Computed values

Within DFT (PBE), the (100) surface of scandium tantalum oxide (ScTaO₄) [#65] (slab thickness = 13.3 Å) is found to have a calculated direct gap E_g,dir of 1.577 eV.
The (100) surface of Al2SeS [Pmn21] (7.5 Å film) was studied in DFT (PBE), where its electron affinity (EA) equals 3.98 eV.